orthorhombic Fe5Mn5Si2C2 in #63 was studied in r²SCAN, where its nearest neighbours (Fe–C) equals 2.00 Å, its nearest neighbours (Mn–C) equals 2.06 Å, its nearest neighbours (Fe–Si) equals 2.33 Å and its nearest neighbours (Mn–Fe) equals 2.57 Å.